First-principles data

| formula | symmetry | system | theory | volume per atom [A^3/atom] |
|---|---|---|---|---|
| CoMo2 | Fm-3m | at a pressure of 6 GPa | LDA | 15 |